First-principles data

perovskite SrTiO3:Ba,Zr (1 Ba_Sr + 1 Zr_Ti per 8 f.u.), a single unstressed quasi-random cell; HSE06 on r2SCAN+rVV10 geometries (remark: not checked against measurements); energy with respect to 0.875 SrTiO3 + 0.125 BaZrO3 in their perovskite phases 78.3 meV per formula unit